Computed values

Calculations on the point defect Ag(Sb) in famatinite Cu3S4Sb [I-42m] (substitution level 1/4) with r2SCAN-L (remark: doubtful: it includes the strain energy of another functional's geometry) yield a ΔE_sub of 0.81 eV.
Calculations on Cu2InZr [Fm-3m] with vdW-DF-cx yield a DOS within ~0.2 eV of E_F of 0.336 states/eV per atom and an average v_F of 6.810 10⁵ m/s.
With HISS, we obtain for the point defect Vac(Zn) (q = 0) (next to 4 Al, 4 Ta and 4 Zn) in Al3Ta2Zn3 [Pmmm] (supercell size: 32 atoms) a DOS within ~0.4 eV of E_F of 0.212 states/eV per atom.
Calculations on Mo3S6Te2W [P3m1] with r2SCAN+rVV10 yield a cell length a of 3.259 Å and a lattice constant c of 25.85 Å.
Calculations on the point defect Se(S) (q = 0) (site 2 of 5) in a sheet of Hf2S5SeSn (supercell size: 27 atoms) with MS-B86bl (remark: doubtful) yield a valence band maximum below the vacuum level of 6.31 eV.
Calculations on the point defect H(O) (site 3 of 4) in Al2CaO4 [P2_1/m] (x_H = 12.5%) with evGW0@r2SCAN yield a calculated max. energy gap near E_F of 5.288 eV.
Calculations on the point defect Vac(Ge) (q = 0) (site 1 of 3) in γ-Ge4O9Pb (supercell size: 28 atoms) with revM11 (remark: doubtful) yield a calculated max. energy gap near E_F of 4.984 eV and a calculated highest occupied to lowest unoccupied eigenvalue gap of 4.984 eV.
Calculations on Au8Hf2Zn(001) surface [Immm] (12.7-Å-thick slab) with mBEEF (remark: doubtful) yield a DOS within ~0.2 eV of E_F of 0.371 states/eV per atom.
With PET-OMat-S (machine-learned potential), we obtain for GeRhSc [Pnma] a formation energy per atom of -0.98 eV/atom.
With DFT-r2SCAN, we obtain for a neutral Ge vacancy in TaGe2 [P3212] (27-atom cell) a DOS within ~0.4 eV of E_F of 0.312 states/eV per atom.
Calculations on the point defect Sn(Bi) in AsBiCa2 [P4/mmm] (substitution level 1/8) with DFT-r2SCAN yield a DOS within ~0.4 eV of E_F of 0.386 states/eV per atom.
With DFT-r2SCAN, we obtain for the point defect In(Sb) (q = 0) (site 1 of 3) in Al4As4In3Sb3 [Cm] (42-atom supercell, referenced to the pure elements) a defect formation energy of 2.11 eV.
Calculations on BaMnP2S8 [P-3] with N12 yield a net spin moment of 0.25 Bohr magnetons per atom.
Calculations on a sheet of CrCl3 with PBEsol+SOC yield a net spin moment of 0.75 Bohr magnetons per atom.
With DFT-r2SCAN, we obtain for BaPSc [P4/nmm] a cell length a of 4.266 Å, a lattice constant c of 10.65 Å, a density ρ of 3.655 g/cc, an average nearest-neighbour interatomic distance of 2.922 Å and a minimum interatomic distance of 2.684 Å.
With DFT-PBEsol, we obtain for Pt substituting for Cu in LaCu2Zn2 [I4/mmm] (1 in 10) a DOS within ~0.4 eV of E_F of 0.609 states/eV per atom.